Simulation summary

Crystal & Space group & Case & Method & Remark & Result \\
\hline
NiPdIn2 & Pmm2 & +0.5% biaxial strain in the (001) plane & MACE-MPA-0 (machine-learned potential) & - & strain energy per atom 0.425 meV/atom; average in-plane normal stress (+ tensile, − compressive) 0.801 GPa \\
MnCoF6 & R-3, rhombohedral & - & CHGNet 0.3.0 (machine-learned potential) & without LO-TO splitting & top zone-centre optical mode 476 cm⁻¹ \\
Pt7Ni4 & P-1 & +1% biaxial strain in the (010) plane & MEAM (force field) & - & V/N 14 A^3/atom \\
Al3CuP2Se2 & P-4m2, tetragonal & - & SCAN+rVV10 & - & calculated bandgap energy 1.2 eV \\
Cd2AuAg3O8 & P-1, triclinic & - & r2SCAN meta-GGA & - & V/N 13 A^3/atom \\
Ge3Cl2Br4 & P-3m1 & +2.4% biaxial strain in the (0001) plane & r²SCAN+rVV10 & - & V/N 28 A^3/atom \\
MgCd2Se2Te & P3m1, trigonal & - & DFT (PBEsol) & - & hole effective mass (harmonic mean over directions) 0.267 mₑ; median energy of optical excitations 4.661 eV \\
ordered LaNiSn0.5Si0.5N & P4mm, tetragonal & - & r2SCAN meta-GGA & - & lattice parameter a 3.847 angstrom; unit-cell parameter c 9.014 angstrom; density 7.095 g cm⁻³; ⟨dNN⟩ 2.164 angstrom \\
BiGa2Sb & P-4m2, tetragonal & ordered P-4m2 structure with 33% unlike-atom pairs & DFT (PBEsol) & - & enthalpy of formation 0.0 eV per atom \\
HfTiZr2O2 & P1 & at 6 GPa & PBEsol+DMFT & - & maximum dynamically screened moment of a d shell in the paramagnetic state 0.085 μ_B; largest equal-time local magnetic moment of any d shell 1.509 μ_B; effective mass enhancement 1.069 \\
AlGaCuNi & F-43m, cubic & - & HSEsol+SOC & - & V/N 12 A^3/atom \\
CuAgPtCo & Pmm2, orthorhombic & - & DFT-LDA & - & DOS within ~0.2 eV of EF 1.157 states/eV per atom; Fermi-surface average of vF 2.639 10⁵ m/s; spin polarization near EF -62.02 %; maximum site-projected spin moment 1.600 μ_B \\
Cd5FeZr6 & Immm, orthorhombic & - & HSE06 hybrid DFT & - & V/N 21 A^3/atom \\
Sr2CN2Cl2 & P-3m1, trigonal & - & optB86b-vdW & doubtful & hole effective mass (harmonic mean over directions) 3.222 mₑ \\
NbAu5 & Cmmm & - & DFT-LDA & - & DOS within ~0.2 eV of EF 0.887 states/eV per atom \\
Ca2ScBiSn2O9 & Cmmm & - & MS2 & doubtful & hole effective mass (harmonic mean over directions) 1.306 mₑ \\